monoclinic silicon ditelluride (#15) was studied in rVV10, where its lattice constant a equals 11.56 Å, its lattice constant b equals 6.676 Å and its lattice constant c equals 6.497 Å.